First-principles data

Crystal; System; Method; Remark; Core-level B 1s binding-energy shift (relative to B bonded to 3 C in gaseous BMe3) [eV]; Initial-state part of the B 1s shift (relative to B bonded to 3 C in gaseous BMe3) [eV]; Final-state (screening) part of the B 1s shift (relative to B bonded to 3 C in gaseous BMe3) [eV]
bare α-Al2O3 (0001) substrate; B atom (bonded to 3 C, and to O of the surface) of intact adsorbed BMe3, at a coverage of 0.73/nm²; r2SCAN ΔSCF on r2SCAN+rVV10 geometries; not checked against measurements; -0.80; 0.88; -1.68